{"compound": "CsNdS2", "space_group": "R-3m", "method": "r²SCAN+rVV10", "volume per atom [Å3/atom]": 30.9}